Simulation summary

Within TM, orthorhombic ZrTiAs<sub>2</sub>Te<sub>2</sub> (Imm2, #44) is found to have a calculated band gap E<sub>g</sub> of 0.00 eV. Gallium substituting for mercury (site 2 of 3) in triclinic Ag<sub>4</sub>Hg<sub>3</sub>Sn<sub>2</sub>Se<sub>9</sub> (P1, #1) (1/6 substitution) was studied in PBEsol, where its a equals 7.352 Å, its b lattice parameter equals 7.374 Å, its c lattice constant equals 10.44 Å, its average bond length at the dopant site (4 nearest neighbors) equals 2.466 Å and its atomic volume change ΔΩ/Ω<sub>0</sub> equals -0.754 %. Hafnium substituting for scandium in tetragonal LaScTiIr<sub>2</sub> (I-4m2, #119) (1/5 substitution) was studied in AM05 (remark: doubtful: the average over energy may be far from the value at the Fermi level itself, and can even change the other way), where its D(E) averaged from about 0.4 eV below to about 0.4 eV above E<sub>F</sub> equals 0.915 states/eV per atom. Within r2SCAN, hexagonal Ti<sub>5</sub>NiSb<sub>3</sub> (P6<sub>3</sub>/mcm, #193) is found to have a D(E) averaged from about 0.4 eV below to about 0.4 eV above E<sub>F</sub> of 0.718 states/eV per atom. Within r2SCAN, phosphorus substituting for silicon (site 1 of 3) in monoclinic Ge<sub>7</sub>Si<sub>3</sub> (Cm, #8) (1/9 substitution) is found to have an a of 13.10 Å, a b lattice parameter of 3.968 Å, a c lattice constant of 9.672 Å, an average bond length at the dopant site (4 nearest neighbors) of 2.413 Å and an atomic volume change ΔΩ/Ω<sub>0</sub> of -0.113 %. Within PET-OMat-S (machine-learned potential), zinc substituting for aluminum (next to 6 Al, 3 Hf and 3 Nb) in trigonal Hf<sub>3</sub>NbAl<sub>2</sub>C<sub>2</sub> (P3m1, #156) (1/8 substitution) is found to have a substitution energy E<sub>sub</sub> of 0.66 eV. Within MACE-MPA-0 (machine-learned potential), a neutral Sn vacancy (6-fold site) in Ru3Sn2S2 (R-3m) (28-atom cell, from the pure elements) is found to have a defect formation enthalpy ΔH<sub>f</sub> of 2.01 eV. Cd substituting for Ga in Ba2GaAl (R3m) (1 in 7) was studied in HSE06, where its D(E) averaged from about 0.4 eV below to about 0.4 eV above E<sub>F</sub> equals 0.679 states/eV per atom. tetragonal HfNb<sub>2</sub>Ga<sub>2</sub> (P4/mbm, #127) was studied in PBEsol+DMFT, where its maximum PM-phase persistent d-shell moment equals 0.123 μB, its maximum instantaneous local moment of a d shell equals 1.749 μB and its m*/m<sub>band</sub> equals 1.090. Within PET-OMat-S+D3(BJ) (machine-learned potential), zinc substituting for scandium (site 1 of 2) in rhombohedral Y<sub>3</sub>ScO<sub>6</sub> (R-3, #148) (1/4 substitution) is found to have a substitution energy E<sub>sub</sub> of 6.44 eV. Within r2SCAN+SOC, the (100) surface plane of tetragonal Hf<sub>2</sub>IrSi<sub>2</sub> (P4/mbm, #127) (6.2 Å thick) is found to have a calculated band gap E<sub>g</sub> of 0.00 eV. Within HSE06, the (11-20) surface plane of hexagonal VNiGa (P-6m2, #187) (10.1 Å thick) (remark: doubtful: it includes the strain energy of another functional's geometry) is found to have an E<sub>surf</sub> of 2.22 J/m2. A neutral tellurium-on-selenium antisite (site 2 of 2) in a sheet of Mo<sub>4</sub>S<sub>5</sub>Se<sub>2</sub>Te (36-atom supercell) was studied in r2SCAN, where its thickness t measured between outermost atomic centres equals 3.676 Å, its mean outward displacement of first-shell atoms from the defect site equals 0.005 Å and its maximum change in position of a host atom equals 0.061 Å. Within HSE06, the (100) surface of WMoC2 (Imm2) (7.2 Å film) is found to have a workfunction of 4.45 eV. Within HSE06, the (010) surface of Ba2RuO2Se2 (C2/m) (6.0 Å film) is found to have a calculated band gap E<sub>g</sub> of 0.00 eV. Gold substituting for cobalt (4-fold site) in hexagonal Co<sub>2</sub>P (P-62m, #189) (1/18 substitution) was studied in r2SCAN (remark: doubtful), where its D(E) averaged from about 0.4 eV below to about 0.4 eV above E<sub>F</sub> equals 0.594 states/eV per atom, its spin polarization P close to the Fermi level equals -51.41 %, its net μ<sub>spin</sub> per cell equals 8.407 μB and its largest on-site spin moment equals 1.394 μB. The (110) surface of WMn2Ga (Fm-3m) (4.1 Å film) was studied in r2SCAN, where its net magnetic moment μ equals 1.32 μB per atom. orthorhombic NiPS (Pca2<sub>1</sub>, #29) was studied in LDA (remark: doubtful: it includes the strain energy of another functional's geometry), where its heat of formation equals -0.52 eV/atom. The (010) surface plane of orthorhombic BeZn<sub>2</sub>S<sub>3</sub> (Imm2, #44) (5.5 Å thick) was studied in r2SCAN+D3(BJ)-ATM, where its calculated band gap E<sub>g</sub> equals 2.90 eV. monoclinic LaAlNb<sub>2</sub>O<sub>8</sub> (P2, #3) was studied in LDA (remark: doubtful: it includes the strain energy of another functional's geometry), where its heat of formation equals -3.24 eV/atom. cubic TiAl<sub>3</sub> was studied in r2SCAN, where its D(E) averaged from about 0.4 eV below to about 0.4 eV above E<sub>F</sub> equals 0.525 states/eV per atom. A neutral molybdenum-on-nickel antisite in rhombohedral NiMoF<sub>6</sub> (R-3, #148) (32-atom simulation cell, with respect to the elemental phases) was studied in PBEsol, where its defect formation enthalpy ΔH<sub>f</sub> equals -0.15 eV. orthorhombic NbV<sub>2</sub>C (Cmcm, #63) was studied in r2SCAN, where its a equals 3.087 Å, its b lattice parameter equals 8.872 Å and its c lattice constant equals 6.917 Å. Within MACE-MPA-0 (machine-learned potential), the (100) surface plane of tetragonal ZnTa<sub>2</sub>O<sub>6</sub> (P4<sub>2</sub>/mnm, #136) (7.1 Å thick) is found to have an E<sub>surf</sub> of 0.84 J/m2. Copper substituting for selenium (site 1 of 3) in monoclinic HfSe<sub>3</sub> (P2<sub>1</sub>/m, #11) (1/24 substitution) was studied in r2SCAN+D3(BJ) (remark: doubtful), where its substitution energy E<sub>sub</sub> equals 0.65 eV. Within PET-MAD-S 1.6 (machine-learned potential), IrRh (Pmmn) is found to have a heat of formation of -0.02 eV/atom. Iodine substituting for selenium (site 5 of 5) in triclinic Mg<sub>2</sub>Cd<sub>4</sub>Se<sub>5</sub>Te (P1, #1) (1/20 substitution) was studied in LDA (remark: doubtful: it includes the strain energy of another functional's geometry), where its substitution energy E<sub>sub</sub> equals 0.74 eV. Zn substituting for Si (4-fold site) in La2TiRh4Si3 (C222) (1 in 9) was studied in r2SCAN, where its a equals 5.842 Å, its b lattice parameter equals 5.844 Å, its c lattice constant equals 10.54 Å, its average bond length at the dopant site (4 nearest neighbors) equals 2.629 Å and its atomic volume change ΔΩ/Ω<sub>0</sub> equals 0.490 %. Within PBEsol, nitrogen substituting for sulfur in cubic PuS (Fm-3m, #225) (1/16 substitution) is found to have an a of 5.471 Å, an average bond length at the dopant site (6 nearest neighbors) of 2.523 Å and an atomic volume change ΔΩ/Ω<sub>0</sub> of -1.961 %. Within r2SCAN, Ni2Cu3Al5 (Cm) is found to have a heat of formation of -0.39 eV/atom. Within SOGGA, a neutral strontium vacancy (site 2 of 2) in orthorhombic Sr<sub>4</sub>TiCoO<sub>8</sub> (Cmmm, #65) (28-atom simulation cell, with respect to the elemental phases) (remark: doubtful: it includes the strain energy of another functional's geometry) is found to have a defect formation enthalpy ΔH<sub>f</sub> of 7.71 eV. Within r2SCAN, B substituting for Cu in SrCu2O2 (I41/amd) (1 in 12) is found to have a calculated maximum gap around the Fermi energy of 1.393 eV and a calculated HOMO-LUMO gap of 1.393 eV. Experimentally, undoped SrCu2O2 (tetragonal, I41/amd) has a band gap of 3.3 eV (direct).